| formula | space group | theory | result |
|---|---|---|---|
| Na2GeS3 | P21/c | r²SCAN | Na a-axis RMS displacement at 298 K 0.176 Å; root mean square displacement (RMSD) of Na along the crystallographic b axis at 298 K 0.170 Å; r.m.s. amplitude of thermal vibration of Na along the c-axis at T = 298 K 0.168 Å; Ge a-axis RMS displacement at 298 K 0.114 Å; root mean square displacement (RMSD) of Ge along the crystallographic b axis at 298 K 0.112 Å; r.m.s. amplitude of thermal vibration of Ge along the c-axis at T = 298 K 0.109 Å |
| IrSiS | P21/c | r²SCAN | S a-axis RMS displacement at 298 K 0.062 Å; root mean square displacement (RMSD) of S along the crystallographic b axis at 298 K 0.060 Å; r.m.s. amplitude of thermal vibration of S along the c-axis at T = 298 K 0.061 Å |
| stannite Cu2HgSiTe4 | - | r²SCAN+rVV10 | r.m.s. amplitude of thermal vibration of Cu along the c-axis at T = 298 K 0.138 Å; square root of the mean-square displacement (MSD) of Cu along an axis normal to c at 298 K 0.131 Å; r.m.s. amplitude of thermal vibration of Hg along the c-axis at T = 298 K 0.153 Å; square root of the mean-square displacement (MSD) of Hg along an axis normal to c at 298 K 0.148 Å; r.m.s. amplitude of thermal vibration of Si along the c-axis at T = 298 K 0.099 Å; square root of the mean-square displacement (MSD) of Si along an axis normal to c at 298 K 0.102 Å |
| Tl2MnGeTe4 | I-42m | r²SCAN+rVV10 | r.m.s. amplitude of thermal vibration of Tl along the c-axis at T = 298 K 0.174 Å; square root of the mean-square displacement (MSD) of Tl along an axis normal to c at 298 K 0.214 Å; r.m.s. amplitude of thermal vibration of Mn along the c-axis at T = 298 K 0.116 Å; square root of the mean-square displacement (MSD) of Mn along an axis normal to c at 298 K 0.174 Å; r.m.s. amplitude of thermal vibration of Ge along the c-axis at T = 298 K 0.110 Å; square root of the mean-square displacement (MSD) of Ge along an axis normal to c at 298 K 0.133 Å |
| SnP2N4 | Cmm2 | r²SCAN | Sn a-axis RMS displacement at 298 K 0.078 Å; root mean square displacement (RMSD) of Sn along the crystallographic b axis at 298 K 0.072 Å; r.m.s. amplitude of thermal vibration of Sn along the c-axis at T = 298 K 0.079 Å; P a-axis RMS displacement at 298 K 0.056 Å; root mean square displacement (RMSD) of P along the crystallographic b axis at 298 K 0.057 Å; r.m.s. amplitude of thermal vibration of P along the c-axis at T = 298 K 0.058 Å |
| BaMn(PO4)F2 | P21/c | r²SCAN+U | Ba a-axis RMS displacement at 298 K 0.105 Å; root mean square displacement (RMSD) of Ba along the crystallographic b axis at 298 K 0.092 Å; r.m.s. amplitude of thermal vibration of Ba along the c-axis at T = 298 K 0.086 Å; Mn a-axis RMS displacement at 298 K 0.079 Å; root mean square displacement (RMSD) of Mn along the crystallographic b axis at 298 K 0.079 Å; r.m.s. amplitude of thermal vibration of Mn along the c-axis at T = 298 K 0.073 Å |
| Sr2MgIrO6 | I4/m | r²SCAN | r.m.s. amplitude of thermal vibration of O along the c-axis at T = 298 K 0.102 Å; square root of the mean-square displacement (MSD) of O along an axis normal to c at 298 K 0.096 Å |
| Cs2Ba3Cu2Sb2S10 | C2/m | r²SCAN+rVV10 | Cs a-axis RMS displacement at 298 K 0.130 Å; root mean square displacement (RMSD) of Cs along the crystallographic b axis at 298 K 0.123 Å; r.m.s. amplitude of thermal vibration of Cs along the c-axis at T = 298 K 0.131 Å; Ba a-axis RMS displacement at 298 K 0.118 Å; root mean square displacement (RMSD) of Ba along the crystallographic b axis at 298 K 0.148 Å; r.m.s. amplitude of thermal vibration of Ba along the c-axis at T = 298 K 0.110 Å |
| Mg2AlO2(BO3) | Pbam | r²SCAN | Mg a-axis RMS displacement at 298 K 0.064 Å; root mean square displacement (RMSD) of Mg along the crystallographic b axis at 298 K 0.063 Å; r.m.s. amplitude of thermal vibration of Mg along the c-axis at T = 298 K 0.066 Å; Al a-axis RMS displacement at 298 K 0.055 Å; root mean square displacement (RMSD) of Al along the crystallographic b axis at 298 K 0.065 Å; r.m.s. amplitude of thermal vibration of Al along the c-axis at T = 298 K 0.058 Å |
| AgNbS3 | Cmcm | r²SCAN | Ag a-axis RMS displacement at 298 K 0.251 Å; root mean square displacement (RMSD) of Ag along the crystallographic b axis at 298 K 0.149 Å; r.m.s. amplitude of thermal vibration of Ag along the c-axis at T = 298 K 0.145 Å; Nb a-axis RMS displacement at 298 K 0.066 Å; root mean square displacement (RMSD) of Nb along the crystallographic b axis at 298 K 0.075 Å; r.m.s. amplitude of thermal vibration of Nb along the c-axis at T = 298 K 0.059 Å |
| Na2Mg2FeH8 | Pbam | r²SCAN | Fe a-axis RMS displacement at 298 K 0.086 Å; root mean square displacement (RMSD) of Fe along the crystallographic b axis at 298 K 0.082 Å; r.m.s. amplitude of thermal vibration of Fe along the c-axis at T = 298 K 0.066 Å; H a-axis RMS displacement at 298 K 0.167 Å; root mean square displacement (RMSD) of H along the crystallographic b axis at 298 K 0.163 Å; r.m.s. amplitude of thermal vibration of H along the c-axis at T = 298 K 0.159 Å |
| KSnAsS5 | Pbam | r²SCAN+rVV10 | K a-axis RMS displacement at 298 K 0.235 Å; root mean square displacement (RMSD) of K along the crystallographic b axis at 298 K 0.213 Å; r.m.s. amplitude of thermal vibration of K along the c-axis at T = 298 K 0.182 Å; Sn a-axis RMS displacement at 298 K 0.145 Å; root mean square displacement (RMSD) of Sn along the crystallographic b axis at 298 K 0.133 Å; r.m.s. amplitude of thermal vibration of Sn along the c-axis at T = 298 K 0.110 Å |
| YCuSe2 | C2/m | r²SCAN | Se a-axis RMS displacement at 298 K 0.089 Å; root mean square displacement (RMSD) of Se along the crystallographic b axis at 298 K 0.091 Å; r.m.s. amplitude of thermal vibration of Se along the c-axis at T = 298 K 0.093 Å |
| ordered MgSe0.5S0.5 | I-42d | r²SCAN | r.m.s. amplitude of thermal vibration of Mg along the c-axis at T = 298 K 0.115 Å; square root of the mean-square displacement (MSD) of Mg along an axis normal to c at 298 K 0.116 Å; r.m.s. amplitude of thermal vibration of Se along the c-axis at T = 298 K 0.109 Å; square root of the mean-square displacement (MSD) of Se along an axis normal to c at 298 K 0.109 Å; r.m.s. amplitude of thermal vibration of S along the c-axis at T = 298 K 0.105 Å; square root of the mean-square displacement (MSD) of S along an axis normal to c at 298 K 0.107 Å |
| wurtzite BAs | P63mc | r²SCAN | r.m.s. amplitude of thermal vibration of B along the c-axis at T = 298 K 0.064 Å; square root of the mean-square displacement (MSD) of B along an axis normal to c at 298 K 0.064 Å; r.m.s. amplitude of thermal vibration of As along the c-axis at T = 298 K 0.053 Å; square root of the mean-square displacement (MSD) of As along an axis normal to c at 298 K 0.054 Å |
| MoI3 (molybdenum triiodide) | P63/mcm | r²SCAN+U+rVV10 | r.m.s. amplitude of thermal vibration of Mo along the c-axis at T = 298 K 0.139 Å; square root of the mean-square displacement (MSD) of Mo along an axis normal to c at 298 K 0.134 Å; r.m.s. amplitude of thermal vibration of I along the c-axis at T = 298 K 0.158 Å; square root of the mean-square displacement (MSD) of I along an axis normal to c at 298 K 0.157 Å |
| La4Ti3O12 | R-3 | r²SCAN | r.m.s. amplitude of thermal vibration of La along the c-axis at T = 298 K 0.081 Å; square root of the mean-square displacement (MSD) of La along an axis normal to c at 298 K 0.076 Å; r.m.s. amplitude of thermal vibration of Ti along the c-axis at T = 298 K 0.063 Å; square root of the mean-square displacement (MSD) of Ti along an axis normal to c at 298 K 0.062 Å; r.m.s. amplitude of thermal vibration of O along the c-axis at T = 298 K 0.094 Å; square root of the mean-square displacement (MSD) of O along an axis normal to c at 298 K 0.087 Å |
| FeOSe | P21/c | r²SCAN | Fe a-axis RMS displacement at 298 K 0.106 Å; root mean square displacement (RMSD) of Fe along the crystallographic b axis at 298 K 0.086 Å; r.m.s. amplitude of thermal vibration of Fe along the c-axis at T = 298 K 0.100 Å; O a-axis RMS displacement at 298 K 0.094 Å; root mean square displacement (RMSD) of O along the crystallographic b axis at 298 K 0.091 Å; r.m.s. amplitude of thermal vibration of O along the c-axis at T = 298 K 0.093 Å |
| Ag2TiI6O18 | R-3 | r²SCAN | r.m.s. amplitude of thermal vibration of Ag along the c-axis at T = 298 K 0.236 Å; square root of the mean-square displacement (MSD) of Ag along an axis normal to c at 298 K 0.157 Å; r.m.s. amplitude of thermal vibration of Ti along the c-axis at T = 298 K 0.118 Å; square root of the mean-square displacement (MSD) of Ti along an axis normal to c at 298 K 0.103 Å; r.m.s. amplitude of thermal vibration of I along the c-axis at T = 298 K 0.101 Å; square root of the mean-square displacement (MSD) of I along an axis normal to c at 298 K 0.102 Å |
| stannite copper cadmium tin selenide | I-42m | r²SCAN | r.m.s. amplitude of thermal vibration of Se along the c-axis at T = 298 K 0.109 Å; square root of the mean-square displacement (MSD) of Se along an axis normal to c at 298 K 0.110 Å |
| L10 FeAu | - | r²SCAN | r.m.s. amplitude of thermal vibration of Fe along the c-axis at T = 298 K 0.072 Å; square root of the mean-square displacement (MSD) of Fe along an axis normal to c at 298 K 0.096 Å; r.m.s. amplitude of thermal vibration of Au along the c-axis at T = 298 K 0.095 Å; square root of the mean-square displacement (MSD) of Au along an axis normal to c at 298 K 0.076 Å |
| SrZnAsO | P-3m1 | r²SCAN | r.m.s. amplitude of thermal vibration of Sr along the c-axis at T = 298 K 0.082 Å; square root of the mean-square displacement (MSD) of Sr along an axis normal to c at 298 K 0.088 Å; r.m.s. amplitude of thermal vibration of Zn along the c-axis at T = 298 K 0.091 Å; square root of the mean-square displacement (MSD) of Zn along an axis normal to c at 298 K 0.096 Å; r.m.s. amplitude of thermal vibration of As along the c-axis at T = 298 K 0.081 Å; square root of the mean-square displacement (MSD) of As along an axis normal to c at 298 K 0.089 Å |
| NdHo3S6 | P21/m | r²SCAN | S a-axis RMS displacement at 298 K 0.086 Å; root mean square displacement (RMSD) of S along the crystallographic b axis at 298 K 0.086 Å; r.m.s. amplitude of thermal vibration of S along the c-axis at T = 298 K 0.084 Å |
| Ca3PN | Pnma | r²SCAN | N a-axis RMS displacement at 298 K 0.082 Å; root mean square displacement (RMSD) of N along the crystallographic b axis at 298 K 0.080 Å; r.m.s. amplitude of thermal vibration of N along the c-axis at T = 298 K 0.083 Å |
| MgIn2O4 | Imma | r²SCAN | Mg a-axis RMS displacement at 298 K 0.075 Å; root mean square displacement (RMSD) of Mg along the crystallographic b axis at 298 K 0.079 Å; r.m.s. amplitude of thermal vibration of Mg along the c-axis at T = 298 K 0.074 Å; In a-axis RMS displacement at 298 K 0.069 Å; root mean square displacement (RMSD) of In along the crystallographic b axis at 298 K 0.066 Å; r.m.s. amplitude of thermal vibration of In along the c-axis at T = 298 K 0.068 Å |
| Eu2Cu6P5 | I4/mmm | r²SCAN | r.m.s. amplitude of thermal vibration of Eu along the c-axis at T = 298 K 0.085 Å; square root of the mean-square displacement (MSD) of Eu along an axis normal to c at 298 K 0.075 Å; r.m.s. amplitude of thermal vibration of Cu along the c-axis at T = 298 K 0.095 Å; square root of the mean-square displacement (MSD) of Cu along an axis normal to c at 298 K 0.118 Å; r.m.s. amplitude of thermal vibration of P along the c-axis at T = 298 K 0.082 Å; square root of the mean-square displacement (MSD) of P along an axis normal to c at 298 K 0.086 Å |
| Ba2MnSe3 | Pnma | r²SCAN+rVV10 | Ba a-axis RMS displacement at 298 K 0.108 Å; root mean square displacement (RMSD) of Ba along the crystallographic b axis at 298 K 0.099 Å; r.m.s. amplitude of thermal vibration of Ba along the c-axis at T = 298 K 0.106 Å; Mn a-axis RMS displacement at 298 K 0.105 Å; root mean square displacement (RMSD) of Mn along the crystallographic b axis at 298 K 0.103 Å; r.m.s. amplitude of thermal vibration of Mn along the c-axis at T = 298 K 0.107 Å |
| BaNpO4(OH)·H2O | P-1 | r²SCAN | Ba a-axis RMS displacement at 298 K 0.096 Å; root mean square displacement (RMSD) of Ba along the crystallographic b axis at 298 K 0.108 Å; r.m.s. amplitude of thermal vibration of Ba along the c-axis at T = 298 K 0.095 Å; Np a-axis RMS displacement at 298 K 0.085 Å; root mean square displacement (RMSD) of Np along the crystallographic b axis at 298 K 0.091 Å; r.m.s. amplitude of thermal vibration of Np along the c-axis at T = 298 K 0.085 Å |
| marcasite-type NiSe2 | Pnnm | r²SCAN | Ni a-axis RMS displacement at 298 K 0.085 Å; root mean square displacement (RMSD) of Ni along the crystallographic b axis at 298 K 0.084 Å; r.m.s. amplitude of thermal vibration of Ni along the c-axis at T = 298 K 0.088 Å; Se a-axis RMS displacement at 298 K 0.075 Å; root mean square displacement (RMSD) of Se along the crystallographic b axis at 298 K 0.075 Å; r.m.s. amplitude of thermal vibration of Se along the c-axis at T = 298 K 0.086 Å |
| KAuS | Cmcm | r²SCAN+rVV10 | S a-axis RMS displacement at 298 K 0.175 Å; root mean square displacement (RMSD) of S along the crystallographic b axis at 298 K 0.143 Å; r.m.s. amplitude of thermal vibration of S along the c-axis at T = 298 K 0.161 Å |
| Sr2Ca2SbAsO | I4mm | r²SCAN+rVV10 | r.m.s. amplitude of thermal vibration of As along the c-axis at T = 298 K 0.090 Å; square root of the mean-square displacement (MSD) of As along an axis normal to c at 298 K 0.093 Å; r.m.s. amplitude of thermal vibration of O along the c-axis at T = 298 K 0.121 Å; square root of the mean-square displacement (MSD) of O along an axis normal to c at 298 K 0.080 Å |
| CsFeS2 | Immm | r²SCAN+rVV10 | S a-axis RMS displacement at 298 K 0.131 Å; root mean square displacement (RMSD) of S along the crystallographic b axis at 298 K 0.153 Å; r.m.s. amplitude of thermal vibration of S along the c-axis at T = 298 K 0.185 Å |